Computed values

1. NaSiAsTe (Pca21): r2SCAN formation enthalpy -0.49 eV/atom
2. Al2SrO4 (Pnma): r2SCAN calculated density 4.80 g/cm³, formation energy ΔE_cp relative to the most competing phases 162 meV per atom, cohesive energy per atom 6.07 eV/atom
3. Be2SmSi2 (I4/mmm): r2SCAN bulk elastic modulus 100 GPa
4. In20Au4CuRh5LiNa (Cm): r2SCAN volume 21.1 A^3/atom
5. pseudobrookite-type TiSc2O5: r2SCAN mean surface energy of the equilibrium morphology 0.98 J/m^2, dominant facet family's share of the equilibrium crystal shape (ECS) area 46 %, equilibrium morphology flatness 1.19, degree of elongation of the equilibrium particle shape 1.05, Wulff shape sphericity Ψ 0.87, 5 nm particle formation energy -3.551 eV/atom
6. Sn3Ba5O (I4/mcm), (112) face: r2SCAN (remark: on (112), with the saddle 0.14 eV below the gas) r2SCAN E_act for surface dissociation of NH3 (gas-phase initial state) 0.00 eV
7. Co9Ge8B (P-6): a learned potential, on a structure that the potential relaxed and DFT didn't volume of the MLFF-optimized structure without DFT optimization 13.14 A^3/atom, MLIP formation energy (MLIP-relaxed structure, no DFT relaxation) -0.133 eV/atom, MLIP energy above competing phases (MLIP-relaxed structure, no DFT relaxation) 107 meV per atom
8. Pb3RhNi (Pnma): PBEsol bulk elastic modulus 91 GPa
9. Nb2V2N5 (I41/a): r2SCAN computed band gap 0.00 eV
10. Mg5Ca3F16 (P2/c): r2SCAN+rVV10 formation enthalpy -4.01 eV/atom
11. Ti2Hg2N (P-3m1): r2SCAN volume 15.8 A^3/atom
12. MgAgAs-type PdHoSb: r2SCANh volume 23.1 A^3/atom
13. FeSiO3 (P21/c): r2SCAN formation enthalpy -2.31 eV/atom; vs expt.: formation enthalpy = -1195.1 kJ/mol (clinoferrosilite, 298.15 K)
14. Ba3Sc4O9 (R-3), interstitial He: r2SCAN binding energy of a single interstitial He atom -1.08 eV, relaxation volume of one He interstitial 4.7 Å3, change in total magnetization of the cell upon insertion of one He atom 0.00 μB
15. Pt7Ta (P-6m2): r2SCAN net magnetic moment μ 0.00 μ_B/atom
16. Mo5Ba4TlO20 (I-4), no spin: r2SCAN+U formation enthalpy -2.45 eV/atom